Calculations on SnCaS₂ (space group I4₁/amd, tetragonal) with r²SCAN yield an electron effective mass of 0.24 m_0.
With r²SCAN, we obtain for InCl (space group Cmcm) an electron effective mass of 0.28 m_0.
With r²SCAN, we obtain for PdGeS₃ (space group Pmma, orthorhombic) an electron effective mass of 0.42 m_0.
Calculations on AgBa₂LiAs₂ (space group P6̄m2, hexagonal) with PBE yield an electron effective mass of 0.06 m_0.
Calculations on ThGeO₄ (thorium germanate) (space group I4₁/a, tetragonal) with r²SCAN yield an electron effective mass of 0.76 m_0.
Calculations on MoMgTe₂Cl₂ (space group P3m1, trigonal) with r²SCAN yield an electron effective mass of 0.89 m_0.
Calculations on GaPSeS3 (space group P1) with r2SCAN+rVV10 yield an electron effective mass of 0.86 m_0.
With r²SCAN, we obtain for Cr₃AlN₄ (space group Pm3̄m, cubic) an electron effective mass of 0.28 m_0.